First-principles data

r2SCAN+U+rVV10 predicts that CsGeVCl<sub>6</sub> (P312) has an EFG V<sub>zz</sub> (Cl) of -8.84 ×10²¹ V/m², an asymmetry parameter of the electric field gradient at Cl of 0.45, a magnitude of C<sub>Q</sub>(Cl) of 17.5 MHz and a position of the highest-frequency peak in the chlorine NQR spectrum of 9.03 MHz.
r2SCAN+rVV10 gives Tl<sub>3</sub>PaNp<sub>2</sub>S<sub>6</sub> (C2/m) a density of states at the Fermi energy including spin-orbit interaction of 0.48 per eV per atom.
r2SCAN+rVV10 predicts that Ba<sub>3</sub>CeTe<sub>7</sub> (Imm2) has a mean Ba Bader volume of 28.8 Å³, a mean Ce Bader volume of 20.8 Å³ and a mean Te Bader volume of 44.0 Å³.
r2SCAN+U predicts that CdCoPuO<sub>6</sub> (P-31c) has an electron effective mass in the ab plane of 9.8 m₀.
hybrid DFT (HSE06) predicts that C<sub>20</sub>H<sub>16</sub>Br<sub>2</sub>CuN<sub>8</sub>S<sub>2</sub> (P-1) has a highest Cu on-site moment magnitude within atom-centered spheres of 0.63 Bohr magnetons.
r2SCAN+U gives Mg<sub>6</sub>CoVO<sub>8</sub> (P4/mmm) a distance between the nearest cobalt and oxygen atoms of 2.09 Å, a distance between the nearest magnesium and oxygen atoms of 2.10 Å and a distance between the nearest vanadium and oxygen atoms of 2.12 Å.
r2SCAN+rVV10 gives Sb-121 Mossbauer data on Ca<sub>3</sub>SbP (Pmmn) an isomer shift at Sb nuclei (InSb standard) of 1.32 mm/s, an eQV_zz(Sb) of 4.26 mm/s, an EFG V<sub>zz</sub> (Sb) of -9.72 ×10²¹ V/m² and an asymmetry parameter of the electric field gradient at Sb of 0.18.
r2SCAN+rVV10 gives Sr<sub>6</sub>PS<sub>2</sub>Br<sub>3</sub> (C2/m) a Sr-4d N(E<sub>F</sub>) per eV per Sr atom of 0.58, a P-3p N(E<sub>F</sub>) per eV per P atom of 0.040, a S-3p N(E<sub>F</sub>) per eV per S atom of 0.029 and a Br-4p N(E<sub>F</sub>) per eV per Br atom of 0.031.
r2SCAN+rVV10 predicts that C<sub>11</sub>H<sub>8</sub>Cl<sub>4</sub>N<sub>3</sub>ORe (P-1) has a 5d orbital population per Re atom (occupied states) of 4.6, an occupied Re 5d band center relative to the valence band maximum of -4.48 eV, a 2p orbital population per C atom (occupied states) of 2.7, an occupied C 2p band center relative to the valence band maximum of -5.35 eV, a 2p orbital population per O atom (occupied states) of 4.4 and an occupied O 2p band center relative to the valence band maximum of -5.14 eV.
r2SCAN+rVV10 predicts that (N<sub>2</sub>H<sub>5</sub>)(H<sub>2</sub>PO<sub>4</sub>) (P2<sub>1</sub>2<sub>1</sub>2<sub>1</sub>) has an electron band mass of 0.72 m₀.
DFT (r2SCAN) gives DyAgSi (P-62m) a C<sub>abs</sub>/V of a small sphere in water (400–700 nm) of 11 μm²/μm³ and a C<sub>abs</sub>/V of a small sphere in water (700–1350 nm) of 4.0 μm²/μm³.
DFT (r2SCAN) gives Y<sub>3</sub>Zn<sub>2</sub>Al<sub>3</sub> (Cmcm) a volume magnetization μ<sub>0M</sub> of 0.055 T and a Fermi-level spin polarization of 34 %.